DFT results

formula  symmetry  method  result
C7H10F6O4  C2/c  r2SCAN+rVV10  per-atom electron population of the occupied C(2p) states 2.3; C 2p-band center vs. VBM (occupied states) -5.11 eV; per-atom electron population of the occupied H(1s) states 0.7; H 1s-band center vs. VBM (occupied states) -4.98 eV; per-atom electron population of the occupied O(2p) states 4.6; O 2p-band center vs. VBM (occupied states) -3.16 eV
ZrWMo14  Cmmm  r²SCAN  per-atom electron population of the occupied Zr(4d) states 3.1; zirconium 4d band centre (filled states only, Fermi level at zero) -2.42 eV; per-atom electron population of the occupied W(5d) states 4.8; tungsten 5d band centre (filled states only, Fermi level at zero) -2.78 eV; per-atom electron population of the occupied Mo(4d) states 5.2; molybdenum 4d band centre (filled states only, Fermi level at zero) -2.79 eV
K3Pb2US6  C2/m  r2SCAN+rVV10  per-atom electron population of the occupied K(3p) states 6.0; K 3p-band center vs. VBM (occupied states) -13.25 eV; per-atom electron population of the occupied Pb(6s) states 1.9; Pb 6s-band center vs. VBM (occupied states) -6.40 eV; per-atom electron population of the occupied Pb(6p) states 1.5; per-atom electron population of the occupied U(6d) states 2.6
NbPo2  R3m  r2SCAN+rVV10  per-atom electron population of the occupied Nb(4d) states 4.2; niobium 4d band centre (filled states only, Fermi level at zero) -2.09 eV; per-atom electron population of the occupied Po(6p) states 4.2; polonium 6p band centre (filled states only, Fermi level at zero) -2.72 eV
CsNbSBr4  C2  r2SCAN+rVV10  per-atom electron population of the occupied Cs(5p) states 6.0; Cs 5p-band center vs. VBM (occupied states) -6.68 eV; per-atom electron population of the occupied Nb(4d) states 3.7; per-atom electron population of the occupied S(3p) states 4.3; S 3p-band center vs. VBM (occupied states) -1.61 eV; per-atom electron population of the occupied Br(4p) states 5.4
LiYPaSe4  Imma  r2SCAN+rVV10  per-atom electron population of the occupied Y(4d) states 1.7; per-atom electron population of the occupied Pa(6d) states 2.4; per-atom electron population of the occupied Pa(5f) states 1.8; Pa 5f-band center vs. VBM (occupied states) -1.01 eV; per-atom electron population of the occupied Se(4p) states 4.6; Se 4p-band center vs. VBM (occupied states) -3.05 eV
TaRe3Be8  P3m1  r²SCAN  per-atom electron population of the occupied Ta(5d) states 3.9; tantalum 5d band centre (filled states only, Fermi level at zero) -3.01 eV; per-atom electron population of the occupied Re(5d) states 5.8; rhenium 5d band centre (filled states only, Fermi level at zero) -3.38 eV
(H3O)(HF)3F  P-1  r2SCAN+rVV10  per-atom electron population of the occupied O(2p) states 4.9; O 2p-band center vs. VBM (occupied states) -3.78 eV; per-atom electron population of the occupied H(1s) states 0.3; H 1s-band center vs. VBM (occupied states) -5.77 eV; per-atom electron population of the occupied F(2p) states 5.6; F 2p-band center vs. VBM (occupied states) -1.45 eV
YMn6Sn4Ge2  P6/mmm  r²SCAN  per-atom electron population of the occupied Y(4d) states 2.3; yttrium 4d band centre (filled states only, Fermi level at zero) -2.70 eV; per-atom electron population of the occupied Mn(3d) states 5.7; manganese 3d band centre (filled states only, Fermi level at zero) -2.71 eV; per-atom electron population of the occupied Sn(5s) states 1.5; tin 5s band centre (filled states only, Fermi level at zero) -7.56 eV
CaIn2Sn6  C2/m  r²SCAN  per-atom electron population of the occupied Sn(5p) states 2.5; tin 5p band centre (filled states only, Fermi level at zero) -3.02 eV
Ag4MgF6  P4/mnc  r²SCAN  per-atom electron population of the occupied Ag(4d) states 9.9; Ag 4d-band center vs. VBM (occupied states) -1.04 eV; per-atom electron population of the occupied F(2p) states 5.7; F 2p-band center vs. VBM (occupied states) -3.53 eV
Rb3NbPo2Se2  Fmm2  r2SCAN+rVV10  per-atom electron population of the occupied Se(4p) states 4.7; Se 4p-band center vs. VBM (occupied states) -1.87 eV
K2SeI2Br4  I4/m  r2SCAN+rVV10  per-atom electron population of the occupied K(3p) states 6.0; K 3p-band center vs. VBM (occupied states) -12.44 eV; per-atom electron population of the occupied Se(4p) states 3.3; per-atom electron population of the occupied I(5p) states 5.3; I 5p-band center vs. VBM (occupied states) -1.04 eV; per-atom electron population of the occupied Br(4p) states 5.4
MgIrAsO6  P-31c  r²SCAN  per-atom electron population of the occupied O(2p) states 4.9; oxygen 2p band centre (filled states only, Fermi level at zero) -4.31 eV
europium dicarbide  C2/c  r²SCAN  per-atom electron population of the occupied Eu(5d) states 1.3; europium 5d band centre (filled states only, Fermi level at zero) -4.24 eV; per-atom electron population of the occupied Eu(4f) states 6.7; europium 4f band centre (filled states only, Fermi level at zero) -0.23 eV; per-atom electron population of the occupied C(2p) states 3.0; carbon 2p band centre (filled states only, Fermi level at zero) -4.14 eV
Sc4TaRu5  P4/mmm  r²SCAN  per-atom electron population of the occupied Sc(3d) states 1.8; scandium 3d band centre (filled states only, Fermi level at zero) -1.86 eV; per-atom electron population of the occupied Ta(5d) states 3.7; tantalum 5d band centre (filled states only, Fermi level at zero) -3.20 eV; per-atom electron population of the occupied Ru(4d) states 7.5; ruthenium 4d band centre (filled states only, Fermi level at zero) -1.99 eV